Calculated properties

* NbCo4Al3 (I4/mmm), +1% biaxial strain in the (001) plane: DFT-r2SCAN net magnetization 0.3 μB/atom
* Hg2SnSiP4 (I-4): DFT-r2SCAN elastic Debye temperature θ$_D$ 291.4 K
* Ge2CdO2I2 (C2/m): rVV10 formation enthalpy -1.1 eV/atom
* C16H11ClO (P1), +2.25% uniaxial strain along [010]: r²SCAN+rVV10 harmonic mean of the directional hole effective masses 2.804 m_e, strain energy 0.119 meV atom⁻¹, uniaxial stress (+ tensile, − compressive) 0.187 GPa